Q: What does DFT (r2SCAN) give for AlPS3Se (No. 1) (biaxial ε∥ = -0.8%, (001) plane)?
A: The static dielectric constant is 7.3.

Task: estimate the hybrid DFT (HSE06) result for PbPdF6 (No. 148) (remark: doubtful: it relaxed to a cell whose proportions differ from the given one's by over 8%).
Answer: elastic Debye temperature 174.3 K

Q: What does hybrid DFT (HSE06) give for AlNaTe2 (No. 122) (remark: without LO-TO splitting)?
A: The highest zone-center phonon frequency is 332 cm-1.

Task: estimate the r2SCAN+D3(BJ) result for WVNbTa (No. 216).
Answer: density of states within about 0.2 eV of the Fermi level 1.133 states/eV per atom, mean Fermi velocity 5.288 10⁵ m/s, Drude plasma energy (mean over directions) 7.910 eV and resistivity times mean free path, ρλ (mean over directions) 4.871 10⁻¹⁶ Ω m²

Q: What does DFT (LDA) give for CaPdZnGe (R3m)?
A: The formation energy is -0.55 eV/atom.

Q: What does DFT (PBEsol) give for Heusler SnPd2Hf (+1.6% equibiaxial strain in (001), other strain components zero)?
A: The lowest optical phonon at the zone centre (negative if imaginary) is 78.75 cm⁻¹.

Q: What does PBEsol0 give for Al3AgAs2Se2 (No. 115)?
A: The calculated smallest direct gap is 2.628 eV.

Q: What does DFT (PBEsol) give for NiZrSi (No. 74)?
A: The lowest optical phonon at the zone centre (negative if imaginary) is 134.9 cm⁻¹, the electron-phonon coupling constant λ is 0.346 and the electrons' mean free path at 300 K is 3.725 nm.